Calculated properties

Sm2Ti2O5S2 (I4/mmm) was studied in optB88-vdW (remark: 4f levels left out), where its computed least direct gap equals 0.79 eV. Experimentally, Sm2Ti2O5S2 (I4/mmm) has a band gap of 2.0 eV (approximate value).
cesium indium telluride (CsInTe2) (C2/c) (r2SCAN+rVV10 optimized structure) was studied in r2SCANh, where its computed least direct gap equals 2.45 eV.
thallium copper tin sulfide (Tl2Cu2SnS4) (Ibam) (single point on the r2SCAN geometry) was studied in DD-RSH-CAM, where its computed least direct gap equals 1.88 eV.
Within HSEsol, cesium tin iodide (CsSnI3) (Pnma) (remark: it relaxed far from the starting structure) is found to have a computed least direct gap of 0.90 eV.